1. Mg3CrN4 (magnesium chromium nitride) in #31: r2SCAN meta-GGA square root of the per-axis mean-square displacement (MSD) of Mg at 298 K 0.080 Å, square root of the per-axis mean-square displacement (MSD) of Cr at 298 K 0.058 Å, square root of the per-axis mean-square displacement (MSD) of N at 298 K 0.077 Å